Relaxed structures from a DFT study of the aqueous cleavage of the In-Sb bond of In(OH)2(H2O)-SbH2 (a cluster model of InSb) by water; 3 further explicit waters, hydrolysis

They can include metastable forms and fragments. Learned potentials proposed many of the starting structures.

An intermediate (14 H, 1 In, 7 O and 1 Sb atoms, singlet), relaxed in B3LYP-D4 in a continuum of water:
23
pbc="F F F"
O 3.238 -1.507 -0.15
In 0.538 1.106 0.237
O 2.467 1.154 -0.412
O 0.305 0.199 2.055
Sb -3.747 2.111 -0.281
O -0.655 0.086 -1.259
O -0.482 3.003 0.055
O -0.495 -2.475 -0.86
O 0.983 -2.304 1.404
H 3.011 -0.557 -0.284
H 2.503 1.49 -1.322
H 0.695 -1.421 1.772
H -0.611 0.304 2.358
H -3.838 2.691 -1.908
H -3.373 0.521 -0.873
H -0.619 -0.927 -1.147
H 0.045 -2.525 -0.029
H -0.366 3.582 0.832
H -1.5 2.819 -0.022
H -1.599 0.353 -1.174
H 2.51 -1.849 0.409
H 0.957 -2.934 2.14
H 0.034 -2.92 -1.54

An intermediate (14 H, 1 In, 7 O and 1 Sb atoms, singlet), relaxed in B3LYP-D4 in a continuum of water:
23
pbc="F F F"
O -1.178 0.144 -1.577
In -0.311 0.605 0.241
O 0.546 1.659 2.088
O -2.279 1.451 1.065
Sb 0.226 -3.381 -2.917
O 1.845 0.372 -0.421
O -0.332 -1.193 1.309
O 1.874 -2.213 0.109
O -0.008 2.765 -0.496
H 2.038 -0.608 -0.278
H 0.315 1.216 2.922
H -3.001 1.413 0.415
H 1.061 -1.998 0.644
H -0.205 -4.875 -2.153
H -1.245 -2.665 -2.337
H 2.473 0.854 0.142
H 0.263 2.583 2.193
H -0.233 -1.029 2.26
H -2.237 2.379 1.354
H 1.507 -2.603 -0.727
H -1.091 -0.811 -1.737
H -0.774 3.094 -0.995
H 0.747 2.842 -1.105

An intermediate (14 H, 1 In, 7 O and 1 Sb atoms, singlet), relaxed in B3LYP-D4 in a continuum of water:
23
pbc="F F F"
O 2.28 -0.234 1.994
In 1.053 -0.033 0.062
O -0.687 0.341 1.51
O 1.183 2.063 0.04
Sb -3.103 -2.228 0.261
O -0.525 -0.088 -1.572
O 0.404 -2.136 0.568
O -0.8 2.577 -1.654
O 2.653 -0.725 -1.071
H 3.102 0.285 1.978
H -1.008 1.257 1.45
H 2.414 -0.693 -2.01
H 2.038 2.333 -0.33
H -3.404 -0.8 1.197
H -3.148 -1.277 -1.188
H -1.317 -0.586 -1.271
H -0.047 2.526 -0.991
H 0.787 -2.781 -0.052
H -0.598 -2.236 0.479
H -0.818 0.857 -1.706
H 2.555 -1.148 2.179
H -1.464 -0.226 1.293
H -1.55 2.95 -1.166

The products' complex (14 H, 1 In, 7 O and 1 Sb atoms, singlet), relaxed in B3LYP-D4 in a continuum of water:
23
pbc="F F F"
O 1.361 1.181 -0.669
In 1.126 -0.254 0.819
O -0.792 -0.845 1.367
O 2.766 -0.945 1.855
Sb -2.255 0.771 -1.671
O -1.355 -2.768 -0.347
O 1.006 1.496 2.352
O 0.161 3.255 0.475
O 1.157 -1.947 -0.768
H 0.95 0.86 -1.486
H -0.829 -1.017 2.32
H 0.564 2.536 -0.096
H 3.1 -1.748 1.428
H -2.853 1.31 -3.193
H -0.935 -0.024 -2.432
H -1.277 -2.069 0.37
H -3.217 -0.653 -1.762
H -1.983 -2.398 -0.987
H 0.669 2.276 1.834
H -0.796 3.166 0.342
H 1.875 1.761 2.695
H 0.24 -2.344 -0.785
H 1.315 -1.599 -1.661
